CdSiP₂ chalcopyrite; HSE; theoretical smallest direct gap 1.98 eV; theoretical band gap with SOC 1.97 eV [experimental value: smallest direct gap 2.71 eV (300 K, reflectance spectra), band gap 2.2 eV (chalcopyrite, 298 K)]
orthorhombic Ba₃ScBi₃ (Cmce); HSE; theoretical smallest direct gap 1.24 eV; theoretical band gap with SOC 0.92 eV
trigonal Cs₂NaGdH₂F₄ (P3̄m1); HSE; theoretical smallest direct gap 3.87 eV; theoretical band gap with SOC 3.86 eV; calculated density 4.41 g/cc; E_compound − E_competing phases 41 meV per atom
orthorhombic HgZnAsI (Pmma); HSE06+D3; theoretical smallest direct gap 2.39 eV; theoretical band gap with SOC 2.27 eV; calculated density 6.68 g/cc; E_compound − E_competing phases 26 meV per atom